Calculated properties

## hydroxyl-covered monoclinic ZrO₂(1̄11) with a bridging OH density of 4.5 × 10¹⁴ cm⁻², surface Zr atom (bonded to 6 O, and to N of the adsorbate; 1.5 Å below the adsorbate-free surface's top heavy atom) beside intact adsorbed HNMe2, coverage 0.75 per nm²
r2SCAN ΔSCF on r2SCAN+rVV10 geometries results
remark: its lab check passed, but had no case like this; its calibration, in a metal, may not carry over; less sure for a transition metal in a compound
Zr 3d5/2 core-level binding energy (CLBE, from the surface's pre-adsorption vacuum level, aligned to one measured peak): 185.84 eV